First-principles data

[DFT (r2SCAN)] Sc3Y2Ga2N7 [R3m, no. 160], +2.4% (0001) biaxial strain, out-of-plane dimension fixed: hole eff. mass (directional harmonic avg.) = 0.549 m_e, strain energy per atom = 19.49 meV atom⁻¹, average in-plane stress (σxx + σyy)/2 (tensile > 0) = 10.76 GPa
[DFT (PBEsol)] GeSi13 [Cm], -0.8% uniaxial strain along [010]: hole eff. mass (directional harmonic avg.) = 0.213 m_e, strain energy per atom = 0.645 meV atom⁻¹, uniaxial stress σ (positive in tension) = -1.265 GPa
[DFT (PBEsol)] Sr4As2ClBr [P-1, no. 2], P = 1.5 GPa: hole eff. mass (directional harmonic avg.) = 0.253 m_e
[LDA+U] Ba3Ti2O7 [Imm2, no. 44], -3% biaxial strain parallel to (010): hole eff. mass (directional harmonic avg.) = 1.474 m_e
[hybrid DFT (HSE06)] NaBaTiBiO6 [F-43m, no. 216], -0.5% biaxial strain parallel to (001) (remark: doubtful): hole eff. mass (directional harmonic avg.) = 1.259 m_e
[TPSS] CsMg3ZnSbAs2 [Pmm2, no. 25]: hole eff. mass (directional harmonic avg.) = 0.322 m_e
[rVV10] YGaI2Cl2 [P-1, no. 2], -1% biaxial strain parallel to (001): hole eff. mass (directional harmonic avg.) = 0.678 m_e, strain energy per atom = 0.538 meV atom⁻¹, average in-plane stress (σxx + σyy)/2 (tensile > 0) = -0.251 GPa
[MGGAC] Li2SiTe3 [P31m]: hole eff. mass (directional harmonic avg.) = 0.931 m_e
[DFT (r2SCAN)] Cs3Rb2CuSbAs [R3m, no. 160]: hole eff. mass (directional harmonic avg.) = 1.179 m_e
[HSEsol] HfZrO4 [Pm, no. 6] (remark: doubtful): hole eff. mass (directional harmonic avg.) = 2.685 m_e
[DFT (r2SCAN)] 15R-SiC, uniaxial strain ∥ [1-100]: +1.6%, transverse dimensions constant: hole eff. mass (directional harmonic avg.) = 0.563 m_e, strain energy per atom = 4.188 meV atom⁻¹, uniaxial stress σ (positive in tension) = 8.145 GPa; vs measured: SiC (6H, P63mc): hole mass = 1 m_e (p-type, Hall measurements)
[DFT (r2SCAN)] SrC2 [C2/m, no. 12] (remark: doubtful): hole eff. mass (directional harmonic avg.) = 3.411 m_e
[hybrid DFT (HSE06)] CsInAs [C2/m, no. 12] (remark: doubtful): hole eff. mass (directional harmonic avg.) = 1.568 m_e
[r2SCAN+D3(BJ)] NaLiTa2S4 [P-3m1, no. 164]: hole eff. mass (directional harmonic avg.) = 0.565 m_e
[DFT (PBEsol)] NaAlSiTe4 [I-4, no. 82]: hole eff. mass (directional harmonic avg.) = 0.752 m_e
[DFT (r2SCAN)] Au5YS4 [P-1, no. 2]: hole eff. mass (directional harmonic avg.) = 0.807 m_e
[r2SCAN+D3(BJ)] Se2S [P21], at 4 GPa: hole eff. mass (directional harmonic avg.) = 0.708 m_e
[DFT (PBEsol)] CsGeO6Cl [P312, no. 149] (remark: doubtful: two programs disagree under PBEsol): hole eff. mass (directional harmonic avg.) = 5.371 m_e
[DFT (PBEsol)] CaSnTi2O6 [P4mm] (remark: doubtful): hole eff. mass (directional harmonic avg.) = 0.651 m_e
[rVV10] C7H8S [P21]: hole eff. mass (directional harmonic avg.) = 6.420 m_e
[rVV10] C4H4N8O2 [P21/c], +2.4% uniaxial strain along [001] (remark: doubtful): hole eff. mass (directional harmonic avg.) = 3.295 m_e
[vdW-DF-cx] Lu2AlNbO7 [Cm], +1.6% biaxial strain in the (001) plane: hole eff. mass (directional harmonic avg.) = 3.711 m_e, strain energy per atom = 4.358 meV atom⁻¹, average in-plane stress (σxx + σyy)/2 (tensile > 0) = 3.062 GPa
[rMS-RPBEl] CaAgTeBr [R-3m, no. 166], in the unit cell of CaAgTeI: hole eff. mass (directional harmonic avg.) = 0.581 m_e
[PBEsol+D3(BJ)] InSe, free-standing 2D crystal, uniaxial strain εxx = +1.6%, x ∥ shortest lattice vector: hole eff. mass (directional harmonic avg.) = 3.943 m_e, strain energy per atom = 1.090 meV atom⁻¹, uniaxial stress (tension positive) = 0.810 N/m
[DFT-LDA] Ga3AlBN5 [R3m, no. 160]: hole eff. mass (directional harmonic avg.) = 0.575 m_e
[DFT (r2SCAN)] thortveitite (Sc2Si2O7), P = 2.5 GPa: hole eff. mass (directional harmonic avg.) = 2.950 m_e
[HSE06+D3(BJ)] C3H5N3O8 [Cmc21] (remark: doubtful): hole eff. mass (directional harmonic avg.) = 4.602 m_e
[DFT-LDA] cyclohexasulfur (S), +1.5% biaxial strain parallel to (0001): hole eff. mass (directional harmonic avg.) = 1.855 m_e, strain energy per atom = 1.373 meV atom⁻¹, average in-plane stress (σxx + σyy)/2 (tensile > 0) = 0.778 GPa
[r2SCAN+SOC] Li2AuTaSe2S2 [Fmm2, no. 42], in the unit cell of Li2AgTaSe2S2: hole eff. mass (directional harmonic avg.) = 1.010 m_e
[DFT (r2SCAN)] Ca2UCdO6 [Fm-3m, no. 225] (remark: doubtful): hole eff. mass (directional harmonic avg.) = 1.113 m_e
[DFT (r2SCAN)] K2CdSnI6 [R3, no. 146], +2% biaxial strain parallel to (0001): hole eff. mass (directional harmonic avg.) = 0.788 m_e, strain energy per atom = 2.650 meV atom⁻¹, average in-plane stress (σxx + σyy)/2 (tensile > 0) = 0.515 GPa
[TASK] Cs4Au2AsP [Amm2, no. 38], uniaxially strained by -1.6% along [100]: hole eff. mass (directional harmonic avg.) = 1.172 m_e